Computed values

Calculations on tellurium at the arsenic position in a sheet of WAsBr (in-plane biaxial strain ε = +2%, substitution fraction 1/12) with PBEsol (remark: doubtful) yield a workfunction of 5.03 eV.
With PBE, we obtain for chlorine at the oxygen position (site 3 of 3) in ZnMg$_{4}$O$_{5}$ (R-3m) (on 1 of 20 sublattice sites) a substitution energy E$_{sub}$ of 5.33 eV.
Calculations on the (110) surface of Ni$_{2}$CoFeB$_{2}$ (Fmm2) (slab thickness = 3.6 Å) with PBEsol yield a workfunction of 4.61 eV.
Calculations on Zr$_{2}$HgCdP$_{3}$Cl$_{3}$ (Cm) with PBE+D3(BJ) yield a ρ of 5.113 g/cm^3, an average nearest-neighbor distance ⟨d$_{NN}$⟩ of 2.572 Å, a unit-cell edge length a of 17.79 Å, a b lattice parameter of 3.773 Å, a cell length c of 6.764 Å and an angle β between the conventional lattice vectors a and c of 96.21 °.
Calculations on Ba2ZrMnO6 (P4/mmm) with PBE (remark: not the ground state) yield a formation energy per atom of -2.73 eV per atom.
Calculations on a neutral vacancy on the germanium sublattice (site 3 of 4) in Sn$_{3}$Ge$_{5}$ (Amm2) (32-atom supercell, Ge-rich conditions) with PBE yield a formation energy E$_{f}$ of 1.54 eV.
Calculations on the (001) surface of AlGaInN$_{3}$ (P2$_{1}$) (slab thickness = 9.8 Å) with PBE0@PBE yield a calculated direct band gap of 3.490 eV.
Calculations on Al$_{5}$P$_{4}$As (Imm2) with HSE06@PBE yield a calculated direct band gap of 2.134 eV.
Calculations on the (10-10) surface of ZrN (P6$_{3}$/mmc) (slab thickness = 5.5 Å) with PBE yield an average nearest-neighbor distance ⟨d$_{NN}$⟩ of 2.206 Å, an extent of the slab's atomic coordinates along the surface normal of 4.066 Å and a smallest interatomic separation of 2.185 Å.
With PBEsol, we obtain for the (110) surface of VPdNi (Imm2) (10.8 Å film) a workfunction of 4.68 eV.
With LAK, we obtain for Mg3ZnO4 (R-3m) a calculated band gap E$_{g}$ of 4.09 eV.
Calculations on a sheet of CuNi2I6 (C2/m) (1 layer) with r²SCAN+rVV10 (remark: not the ground state) yield a workfunction of 5.68 eV.
Calculations on the (100) surface of SnSi2Ge3 (I-4m2) (6.1 Å film, hydrogen-capped) with LDA yield an IP of 4.38 eV.
With PBE, we obtain for the (110) surface of CdAg$_{2}$Li (P4/mmm) (slab thickness = 9.1 Å) (remark: doubtful: it includes the strain energy of another functional's geometry) a surface energy σ of 0.57 J m-2.
Calculations on TiNb2CN2 (P-3m1) with MACE-MPA-0 (machine-learned potential) yield a frequency of the lowest Γ-point optical mode (negative values denote imaginary frequencies) of 71.39 cm-1.
Calculations on Sn4S7Se (Pm) with HSE06@PBE yield a calculated largest spacing between adjacent energy levels near the Fermi level of 1.653 eV and a calculated HOMO-LUMO gap of 1.653 eV.